DFT results

| Formula | Space group | Functional | Result |
|---|---|---|---|
| Ir2 Lu5 | C2/c | r2SCAN | computed energy gap 0.00 eV |
| Al12 Eu3 Rh4 | P6₃/mmc | r2SCAN | Al 3p electron count per atom (filled states) 2.0; occupied Al 3p band center relative to the Fermi level -3.52 eV |